revPBE predicts that NaLi$_2$Sc$_3$N$_3$Cl$_3$ (Cm, #8) (remark: doubtful: it includes the strain energy of another functional's geometry) has a formation energy per atom of -1.44 eV/atom.
r2SCAN gives InGa2Al3As6 (Cm) (remark: doubtful: it includes the strain energy of another functional's geometry) a formation energy per atom of -0.53 eV/atom.
PBE predicts that carbon at the nitrogen position (site 1 of 4) in α-Si$_3$N$_4$ (1 of 16 replaced) has a cell length a of 7.857 angstrom, a c-axis lattice parameter of 5.696 angstrom, a doped-site bond distance d$_{avg}$, averaged over the 3 nearest neighbours of 1.828 angstrom and a ΔV/V (per-atom volumes) of 1.441 %.
r2SCAN gives the (100) facet of Mg$_2$CdO$_3$ (C2/m, #12) (19.8 Å thin film) a valence band maximum below the vacuum level of 4.82 eV.